First-principles data

Crystal; Theory; Crystal density [g/cm³]; Formation energy with respect to competing phases [meV atom⁻¹]; E_coh per atom [eV atom⁻¹]; DOS at EF [per eV per atom]
stannite Ag2ZnSnTe4; r2SCAN+rVV10; 5.97; 35; 2.88; 0.01